Au5Cu4Ga2 in C2/m, (100) surface, 4.3 Å film
functional: PET-OMat-S (machine-learned potential)
specific surface energy: 1.04 J m⁻²

Hf2ZnAl3 in R-3m, rhombohedral
functional: PET-OMAD-S (machine-learned potential)
cell volume per atom: 16.6 Å3/atom

Sr6Si2SO in C2/m, monoclinic
functional: MS1
effective mass of electrons: 0.32 mₑ

Ti2PBi in P63/mmc, hexagonal, neutral Bi-on-P antisite, 32-atom cell, from the pure elements
functional: r2SCAN+D3(BJ)+SOC
remark: doubtful: it includes the strain energy of another functional's geometry
formation energy E_f: 3.33 eV